DFT results

| Formula | System | Functional | Remark | Elastic constant C44 [GPa] | Elastic constant C55 [GPa] | Elastic constant C66 [GPa] |
|---|---|---|---|---|---|---|
| polar orthorhombic Hf0.5Zr0.5O2 (space group 29) with cation-site Sr at 3.12% and compensating O vacancies on 1.56% of the O sublattice | (001) film at -2% biaxial strain, one quasi-random Zr16Hf15SrO63 cell, single domain, axis 1 the long one and 3 along the polarization as counted from fluorite | r2SCAN+rVV10 | not checked against measurements | 93 | 96 | 136 |
| polar orthorhombic ZrO2 (space group 29) with cation-site Y at 6.25% and compensating O vacancies on 1.56% of the O sublattice | (001) film at 0% biaxial strain, one quasi-random Zr30Y2O63 cell, single domain, axis 1 the long one and 3 along the polarization as counted from fluorite | r2SCAN | not checked against measurements | 80 | 72 | 106 |
| polar orthorhombic HfO2 (space group 29) with cation-site Sc at 12.5% and compensating O vacancies on 3.12% of the O sublattice | (111) film at 0% biaxial strain, one quasi-random Hf28Sc4O62 cell, single domain, axis 1 the long one and 3 along the polarization as counted from fluorite | r2SCAN+rVV10 | not checked against measurements | 81 | 76 | 114 |
| polar orthorhombic HfO2 (space group 29) with cation-site In at 6.25% and compensating O vacancies on 1.56% of the O sublattice | (111) film at -2% biaxial strain, one quasi-random Hf30In2O63 cell, single domain, axis 1 the long one and 3 along the polarization as counted from fluorite | r2SCAN | not checked against measurements | 92 | 91 | 127 |
| polar orthorhombic HfO2 (space group 29) with cation-site Pb at 9.38% and compensating O vacancies on 4.69% of the O sublattice | stress-free, one quasi-random Hf29Pb3O61 cell, single domain, axis 1 the long one and 3 along the polarization as counted from fluorite | r2SCAN | not checked against measurements | 80 | 67 | 92 |
| polar orthorhombic HfO2 (space group 29) with cation-site Ca at 6.25% and compensating O vacancies on 3.12% of the O sublattice | (111) film at 0% biaxial strain, one quasi-random Hf30Ca2O62 cell, single domain, axis 1 the long one and 3 along the polarization as counted from fluorite | r2SCAN+rVV10 | not checked against measurements | 89 | 82 | 115 |
| Y:ZrO2 (polar Pca2_1, 12.5% cation substitution, dopants clustered on adjacent sites, compensating vacancies on 3.12% of O sites) | stress-free, Zr28Y4O62 cell, single domain, axis 1 the long one and 3 along the polarization as counted from fluorite | r2SCAN+rVV10 | not checked against measurements; the polar phase is strongly distorted | 69 | 62 | 90 |
| polar orthorhombic Hf0.5Zr0.5O2 (space group 29) with cation-site Lu at 6.25% and compensating O vacancies on 1.56% of the O sublattice | (001) film at +2% biaxial strain, one quasi-random Hf15Zr15Lu2O63 cell, single domain, axis 1 the long one and 3 along the polarization as counted from fluorite | r2SCAN+rVV10 | not checked against measurements | 82 | 67 | 99 |
| polar orthorhombic (Pca21) ZrO2 with Fe on 6.25% of the cation sites and compensating vacancies on 1.56% of the O sites | stress-free, one quasi-random Zr30Fe2O63 cell, single domain, axis 1 the long one and 3 along the polarization as counted from fluorite | LDA | not checked against measurements | 73 | 75 | 110 |
| polar orthorhombic (Pca21) Hf0.25Zr0.75O2 with uncompensated vacancies on 6.25% of the O sites | stress-free, one quasi-random Zr24Hf8O60 cell, single domain, axis 1 the long one and 3 along the polarization as counted from fluorite | r2SCAN | not checked against measurements | 84 | 85 | 122 |
| polar orthorhombic (Pca21) HfO2 with Cd on 6.25% of the cation sites and compensating vacancies on 3.12% of the O sites | stress-free, one quasi-random Hf30Cd2O62 cell, single domain, axis 1 the long one and 3 along the polarization as counted from fluorite | r2SCAN | not checked against measurements | 85 | 79 | 113 |
| polar orthorhombic Hf0.5Zr0.5O2 (space group 29) with cation-site Y at 6.25% and compensating O vacancies on 1.56% of the O sublattice | (111) film at +1% biaxial strain, one quasi-random Hf15Zr15Y2O63 cell, single domain, axis 1 the long one and 3 along the polarization as counted from fluorite | LDA | not checked against measurements | 82 | 77 | 114 |